First-principles data

[DFT-PBEsol] trigonal MoZr₂C₂N [P3m1, #156]: ρλ along the c-axis = 24.62 10⁻¹⁶ Ω m²
[DFT-PBEsol] hexagonal close-packed Ag, started as hcp: ρλ along the c-axis = 8.664 10⁻¹⁶ Ω m², total-energy difference E − E_P63/mmc = 1.56 meV per atom
[DFT-PBEsol] IrO2 [P42/mnm], at 8 GPa: ρλ along the c-axis = 15.07 10⁻¹⁶ Ω m²
[DFT-PBEsol] hcp Hf [P6₃/mmc, #194]: ρλ along the c-axis = 11.24 10⁻¹⁶ Ω m²
[DFT-PBEsol] hexagonal Cu₅In [P-6m2, #187]: ρλ along the c-axis = 10.13 10⁻¹⁶ Ω m²
[RPBE] hexagonal WC: ρλ along the c-axis = 28.71 10⁻¹⁶ Ω m²
[PBE+D3(BJ)] hexagonal ReSnSe₄ [P-6m2, #187]: ρλ along the c-axis = 98.01 10⁻¹⁶ Ω m²
[DFT-PBEsol] tetragonal Ta₂HfC₃ [I4/mmm, #139], on the lattice of Ta2NbC3: ρλ along the c-axis = 8.524 10⁻¹⁶ Ω m²
[DFT-PBEsol] tetragonal WMoSi₄ [P4/mmm, #123]: ρλ along the c-axis = 41.11 10⁻¹⁶ Ω m²
[DFT-PBE] PdTiGe [P4/nmm]: ρλ along the c-axis = 25.83 10⁻¹⁶ Ω m²
[DFT-PBEsol] cubic NbMo [Pm-3m, #221]: ρλ along the c-axis = 6.196 10⁻¹⁶ Ω m²
[DFT-PBE] trigonal Pd₃AuInSn [P3m1, #156]: ρλ along the c-axis = 11.33 10⁻¹⁶ Ω m²